Computed values

1. interstitially incorporated La in amorphous Ru$_{72}$B$_{28}$, relaxed from the largest voids, mean over sites: r²SCAN (remark: a learned potential made the glass) Bader effective charge of La at its stable site, positive for electron loss 1.40 e, QTAIM atomic volume of La at the equilibrium position 17.4 Å3, local magnetic moment of La in the relaxed position 0 Bohr magnetons, distance from La to its nearest neighbor at rest 2.74 Å
2. rhombohedral lanthanum aluminate, ($\mathrm{Hf_{Al}}$–$\mathrm{V_{La}}$) defect complex, charge -2: r²SCAN net atomic charge from Bader analysis for one La atom 5.6 Å from the center of the defect 2.13 e
3. molybdenum monocarbide (space group P$\bar{6}$m2), vacancy-mediated lanthanum diffusion, on Mo's site, paired with a vacancy of Mo: r²SCAN Bader charge on La at the saddle point 1.30 e, local magnetic moment on La in the transition state 0 Bohr magnetons, transition-state relaxation volume 13.2 Å3, shortest La-C interatomic distance at the saddle point 2.37 Å, shortest La-Mo interatomic distance at the saddle point 2.96 Å